Calculated properties

HSE06 predicts that Ca1 F4 Pd1(112) (space group I4/mcm) (F termination above 2 F, from the bulk band edges) has an ionization energy of 8.44 eV.

HSE06 predicts that Ga1 O6 Sc3(21-34) (space group R-3) (Sc2O3 termination above Sc2Ga2O6, from the bulk band edges) has an ionization energy of 7.08 eV.